Compound & Symmetry & Case & Functional & Remark & Result \\
\hline
Ba3Si2As4 & C2/c & at 600 K & r2SCAN+rVV10 & - & cubic forces at classical thermal displacements percent of harmonic 28; four phonon percent of heat carrying phonons scattering 19; tunnelling percent of conductivity 25 \\
Ga2SiTe & I-42d & holes & r2SCAN + spin-orbit coupling & The undoped crystal's own electrons and holes change the coefficient by 10 μV/K or more up to 10¹⁸ per cm³ at 900 K, and the second set's often at heavier doping and lower temperature too. Those values hang on the gap, and on giving electrons and holes the same relaxation time. r2SCAN usually makes a gap too narrow. HSE06 gives these bands a gap of 1.28 eV & highest power factor over relaxation time (with a coefficient of at least 100 microvolt per K, 300 K) 5.9 ×10¹⁰ W/(m K² s); highest power factor over relaxation time (with a coefficient of at least 100 microvolt per K, 600 K) 24 ×10¹⁰ W/(m K² s) \\
K2AuP & Cmcm & electrons & HSE06 + spin-orbit coupling & - & Seebeck coefficient at 300 K (doping 1e+18 per cm³) -378 μV/K; Seebeck coefficient at 300 K (doping 1e+19 per cm³) -191 μV/K; Seebeck coefficient at 300 K (doping 1e+20 per cm³) -61 μV/K \\
iron antimonate (FeSbO4) & Cmmm & - & r2SCAN+U & - & mean phonon frequency (Fe) 247 cm-1; mean phonon frequency (Sb) 237 cm-1; mean phonon frequency (O) 468 cm-1 \\
LaCuSe2 & P21/c & electrons & r2SCAN + spin-orbit coupling & - & Seebeck coefficient at 600 K (doping 1e+18 per cm³) -526 μV/K; Seebeck coefficient at 600 K (doping 1e+19 per cm³) -332 μV/K; Seebeck coefficient at 600 K (doping 1e+20 per cm³) -168 μV/K; Seebeck coefficient at 600 K (doping 1e+21 per cm³) -85 μV/K \\
Cs2Sb3O(PO4)3 & P-1 & 300 K & r²SCAN & - & lattice thermal conductivity within one 100 nm grain (a) 0.50 W/(m K); lattice thermal conductivity within one 100 nm grain (b) 0.64 W/(m K); lattice thermal conductivity within one 100 nm grain (c) 0.47 W/(m K) \\
rhombohedral Bi2Se3 & R-3m & at 300 K & r2SCAN+rVV10 & - & frequency below which heat is carried (50%) 27 cm-1; frequency below which heat is carried (90%) 98 cm-1 \\
Ti3AlC2 & P63/mmc & holes & r2SCAN + spin-orbit coupling & The undoped crystal's own electrons and holes change the coefficient by 10 μV/K or more up to 10²¹ per cm³ at 300 K, up to 10²¹ at 600 K and up to 10²¹ at 900 K, and the second set's often at heavier doping and lower temperature too. Those values hang on the overlap, and on giving electrons and holes the same relaxation time. r2SCAN can close a real gap. HSE06 gives these bands no gap & Seebeck coefficient at 300 K (doping 1e+18 per cm³) 12 μV/K; Seebeck coefficient at 300 K (doping 1e+19 per cm³) 12 μV/K; Seebeck coefficient at 300 K (doping 1e+20 per cm³) 12 μV/K; Seebeck coefficient at 300 K (doping 1e+21 per cm³) 13 μV/K \\